Computed values

| Formula | Space group | Case | Method | Remark | Surface energy σ [J/m2] |
|---|---|---|---|---|---|
| LaPd2Ga | P63/mmc | (10-10) surface, 11.4 Å film | OFR2 | doubtful: it includes the strain energy of another functional's geometry | 1.48 |
| (110)-oriented Co4Fe surface | I4/m, tetragonal | 4.4 Å film | HSE06 hybrid DFT | doubtful: it includes the strain energy of another functional's geometry | 2.46 |
| (010)-oriented NbTa2Sc3C6 surface | C2/m, monoclinic | 9.5 Å film | HSEsol+SOC | doubtful: it includes the strain energy of another functional's geometry | 3.42 |
| (11-20)-oriented Cu2Ni3Ru surface | P3m1, trigonal | 5.1 Å film | HISS | doubtful: it includes the strain energy of another functional's geometry | 1.60 |
| (110)-oriented Au8Rh surface | I4/mmm, tetragonal | 12.1 Å film | DFT (PBEsol) | - | 1.23 |
| (110)-oriented GaNi2Mg surface | P4/mmm, tetragonal | 8.3 Å film | HSE06 hybrid DFT | doubtful: it includes the strain energy of another functional's geometry | 1.21 |
| (10-10)-oriented ZnCu2AuY4 surface | R-3m, rhombohedral | 7.1 Å film | r2SCAN+SOC | doubtful: it includes the strain energy of another functional's geometry | 1.27 |
| (010)-oriented NiCuMg2Ge2 surface | Ibam, orthorhombic | 12.3 Å film | r2SCAN meta-GGA | - | 0.91 |
| (010)-oriented GaInBP3 surface | Cm, monoclinic | 7.3 Å film | DFT (PBEsol) | - | 0.71 |
| (001)-oriented AlIrMo surface | Imma, orthorhombic | 11.2 Å film | GAM | - | 2.52 |
| (11-20)-oriented Cd2MgSSe2 surface | P3m1, trigonal | 7.8 Å film | HISS+SOC | doubtful: it includes the strain energy of another functional's geometry | 0.54 |
| (100)-oriented NaBH3 surface | P-1, triclinic | 14.3 Å film | DFT (PBEsol) | doubtful: a missing or small moment may come from starting with too little spin, or none | 1.18 |
| CoPt3 | Pm-3m | (111) surface, 11.1 Å film | HSE06 hybrid DFT | doubtful: it includes the strain energy of another functional's geometry | 1.69 |
| YScMn2CSi2 | Cm | (010) surface, 7.4 Å film | DFT (PBEsol) | - | 2.35 |
| (11-20)-oriented MoNbTi2C4 surface | R-3m, rhombohedral | 6.1 Å film | PET-OMAD-S (machine-learned potential) | - | 3.35 |
| (10-10)-oriented Ga3Rh2RuSc3 surface | P-62m, hexagonal | 18.9 Å film | r2SCAN+SOC | doubtful: it includes the strain energy of another functional's geometry | 1.74 |
| Ca2PdCuAl4 | Amm2 | (010) surface, 4.2 Å film | vdW-DF2 | doubtful: it includes the strain energy of another functional's geometry | 0.87 |
| (110)-oriented SnPd8 surface | I4/mmm, tetragonal | 11.7 Å film | TM | doubtful: it includes the strain energy of another functional's geometry | 2.04 |
| (110)-oriented ZnRu5Nb4 surface | P4/mmm, tetragonal | 8.9 Å film | DFT (PBEsol) | - | 2.20 |
| SrCaO2 | P4/mmm | (110) surface, 17.4 Å film | r2SCAN+D3(BJ)-ATM | - | 0.75 |
| (11-20)-oriented CoRuTa2Si2 surface | R-3m, rhombohedral | 7.8 Å film | HISS+SOC | doubtful: it includes the strain energy of another functional's geometry | 2.18 |
| (100)-oriented Al3CuNd surface | I4mm, tetragonal | 6.3 Å film | DFT (PBEsol) | - | 1.46 |
| (100)-oriented scandium orthoniobate surface | C2/m, monoclinic | 12.3 Å film | MACE-MPA-0 (machine-learned potential) | - | 0.97 |
| (100)-oriented plutonium oxide chloride surface | P4/nmm, tetragonal | 3.9 Å film | MACE-MPA-0 (machine-learned potential) | - | 0.29 |
| (100)-oriented FeBaP surface | P4/nmm, tetragonal | 9.5 Å film | TM | doubtful: it includes the strain energy of another functional's geometry | 1.14 |
| TiW2 | I4/mmm | (001) surface, 4.7 Å film | EAM (force field) | - | 3.36 |
| (010)-oriented Zr2HfN surface | Immm, orthorhombic | 10.9 Å film | DFT (PBEsol) | - | 1.86 |
| (010)-oriented CoTi surface | Pnma, orthorhombic | 12.2 Å film | HSE06 hybrid DFT | doubtful: it includes the strain energy of another functional's geometry | 2.45 |
| (100)-oriented Rh3GeBi2 surface | Cmc21, orthorhombic | 5.8 Å film | HSE06 hybrid DFT | doubtful: it includes the strain energy of another functional's geometry | 0.82 |
| (001)-oriented Mo8WTa2 surface | C2/m, monoclinic | 13.6 Å film | HSE06 hybrid DFT | doubtful: it includes the strain energy of another functional's geometry | 3.67 |
| (10-10)-oriented dinickel silicide surface | P-62m, hexagonal | 16.6 Å film | r2SCAN meta-GGA | - | 2.28 |
| Ca2Ag | I4/mcm | (101) surface, 12.2 Å film | PET-OMAD-S (machine-learned potential) | - | 0.53 |